MgGa3 (space group Pm-3m) by DFT (r2SCAN) => magnetic moment 0.0 μB per atom
alpha-lanthanum sulfide by DFT (r2SCAN) => magnetic moment 0.0 μB per atom
ScNi2Ge (space group Pnma, orthorhombic) by DFT (r2SCAN) => magnetic moment 0.0 μB per atom
Ca2Ni(OH)6 (space group P21/c, monoclinic) by r2SCAN+U => magnetic moment 0.0 μB per atom
CaAs2O6 (space group P-31m) by PBE0 => magnetic moment 0.0 μB per atom
Sr3Ag6Cd5 (space group Immm, orthorhombic) by DFT (r2SCAN) => magnetic moment 0.0 μB per atom
ErNi5B2 (space group Immm) by DFT (r2SCAN) (remark: 4f moments left out) => magnetic moment 0.0 μB per atom
LiV3O6 (space group R3, rhombohedral) by DFT (r2SCAN) => magnetic moment 0.4 μB per atom